According to r2SCAN, trigonal Sn<sub>3</sub>Ge<sub>8</sub>Pb in No. 156 has a density of 5.807 g/cm³, a mean distance to the nearest neighbour of 2.569 Å, a lattice constant a of 4.238 Å, a lattice constant c of 21.03 Å and a mean distance from the Pb site to its 4 nearest neighbours of 2.678 Å. At the HSE06 level, tetragonal ordered In<sub>0.5</sub>Al<sub>0.5</sub>As<sub>0.25</sub>Sb<sub>0.75</sub> in No. 115 shows a lowest optical phonon at the zone centre (negative if imaginary) of 48.65 cm⁻¹. At the rVV10 level, trigonal Ge<sub>2</sub>P<sub>2</sub>Te<sub>5</sub> in No. 164 shows a volume of 28 Å³ per atom. At the PBEsol+SOC level, Mg2EuAs2 in P-3m1 (-1.5% biaxial strain in the (0001) plane, other dimensions held) shows a net magnetic moment of 1.4 μB per atom. At the HSE06 level, tetragonal Nb<sub>3</sub>Pd<sub>2</sub> in No. 139 shows a lowest optical phonon at the zone centre (negative if imaginary) of 83.07 cm⁻¹. According to PET-MAD-S 1.6 (machine-learned potential), KNaBaSn in F-43m has a lowest optical phonon at the zone centre (negative if imaginary) of 83.61 cm⁻¹. According to N12, trigonal In<sub>2</sub>AlAsSb<sub>2</sub> in No. 156 (biaxially strained by +2% in the (0001) plane) (remark: without LO-TO splitting) has a highest zone-center phonon frequency of 351 cm⁻¹. At the r2SCAN level, orthorhombic B<sub>3</sub>N<sub>2</sub>P in No. 44 (biaxially strained by +2.4% in the (100) plane) shows a calculated band gap of 0.8 eV. According to PET-MAD-S 1.6 (machine-learned potential), hexagonal LaTeF in No. 194 has a volume of 24 Å³ per atom. At the PBEsol level, orthorhombic InVO<sub>4</sub> in No. 30 shows a formation energy of -2.0 eV per atom. According to r2SCAN, monoclinic GaAlS<sub>2</sub>Se in No. 8 (uniaxially strained by +2.4% along [010], zero transverse strain) has a mean distance to the nearest neighbour of 2.266 Å, a shortest distance from S to its first shell of neighbours of 2.181 Å and a longest distance from S to its first shell of neighbours of 2.333 Å. According to PBEsol, Zn2CdAl2 in I4/mmm has a volume of 18 Å³ per atom.